Task: estimate the r2SCAN result for the (0 0 1) facet of Ba-Sc-Ir-Cu compound BaSc$_{4}$Ir$_{3}$Cu [P4/nmm, No. 129].
Answer: surface energy 0.2 J/m2